DFT results

W3B [Cmcm] | r2SCAN | computed bandgap: 0.00 eV